Computed values

Within HSE06 on r²SCAN geometries, an O atom (bonded to 1 In and 3 Zn; 2.96 Å from the defect) at interstitial H (charge -1; as H on metal; nearest metals Zn at 1.7 Å, In at 1.8 Å, Zn at 2.9 Å, In at 3.2 Å and Ga at 3.3 Å) in low-density a-InGaZnO4 (ρ = 4.75 g/cm³) (remark: such values missed their lab check; a learned potential made the glass; usually not the lowest form at this charge) is found to have a ¹⁷O quadrupole coupling constant (C_Q) of -2.90 MHz.
The etch step (*O)3Si(CH3) + HF(g) → (*O)3SiF + CH4(g) (HF replacing CH3) on α-cristobalite SiO2(101) slab terminated by 4.9 single Si–OH groups per nm² of surface (1.63 nm² cell) was studied in transition-state theory on rev-vdW-DF2//r²SCAN+rVV10 (remark: r2SCAN+rVV10 missed its lab check on barriers), where its log10(r/s⁻¹) for barrier crossing per vacant site from the gas at 1 Torr and 25 °C equals -22.5, its log10(r/s⁻¹) for barrier crossing per vacant site from the gas at 1 Torr and 250 °C equals -11.8, its log10(r/s⁻¹) for barrier crossing per vacant site from the gas at 1 Torr and 600 °C equals -6.1, its log10 k (k in s⁻¹, reaction from the adsorbed state, 25 °C) equals -21.0, its log10 k (k in s⁻¹, reaction from the adsorbed state, 250 °C) equals -6.6 and its log10 k (k in s⁻¹, reaction from the adsorbed state, 600 °C) equals 1.1.